## Ta3TiRu2Rh2Co4Al4 (No. 42)
PET-OMat-S (machine-learned potential) results
formation energy: -0.61 eV per atom

## TiTaC2 (P4mm), Pb substituting for Ta (site 1 of 3), 1 in 12
r²SCAN+rVV10+SOC results
density of states within about 0.4 eV of the Fermi level: 0.279 states/eV per atom

## Pd4NiIn5 (No. 123)
DFT-HSE06 results
theoretical band gap: 0.00 eV

## wurtzite gallium phosphide, Cl substituting for P, 1 out of 18
DFT-r2SCAN results
substitution energy: 2.29 eV

## MgRh2Si (No. 123)
DFT-r2SCAN results
remark: doubtful
lattice constant a: 2.929 Å
lattice constant c: 6.354 Å

## Au4Ag4Sn (No. 139), (110) face, 18.9 Å slab
DFT-HSE06 results
work function: 4.37 eV

## TiCr2 (Fd-3m), In substituting for Cr, 1 in 16
r²SCAN+rVV10 results
density of states within about 0.4 eV of the Fermi level: 0.803 states/eV per atom

## Hf3ZrS5Te3 (Pm), I substituting for Te (next to 2 Hf and 1 Zr), 1 in 6
HSE06+D3(BJ) results
theoretical widest gap near the Fermi level: 0.256 eV
theoretical gap between filled and empty levels: 0.000 eV

## LaNi6Si4 (P-6m2), neutral Si vacancy (9-fold site), 33-atom cell, from the pure elements
optPBE-vdW results
remark: doubtful: it includes the strain energy of another functional's geometry
formation energy: 2.59 eV

## Ca2Mg3Ag (No. 194), (10-10) face, 10.5 Å slab
DFT-r2SCAN results
density of states within about 0.2 eV of the Fermi level: 0.705 states/eV per atom

## RhPt2Zn (No. 65), neutral Zn-on-Pt antisite defect, 32-atom supercell, referenced to the pure elements
MACE-MPA-0 (machine-learned potential) results
formation energy: -0.19 eV

## gallium selenide (GaSe) (No. 187), Hf substituting for Ga (site 1 of 2), 1 out of 16
r²SCAN+D3(BJ)-ATM results
substitution energy: 1.01 eV